Calculated properties

Bi$_{2}$AlFeO$_{6}$ (Amm2) / RPBE / theoretical band-gap energy: 1.20 eV
ZrRuN$_{2}$ (R$\bar{3}$m) / optB88-vdW / theoretical band-gap energy: 0.40 eV
ordered W$_{0.25}$Mo$_{0.75}$Se$_{2}$ (P$\bar{6}$m2), -1% uniaxial strain along [1-100] / HSE06@PBE / theoretical band-gap energy: 1.18 eV
BiSbSTe$_{2}$ (R3m) / PBE+D3(BJ) / theoretical band-gap energy: 0.18 eV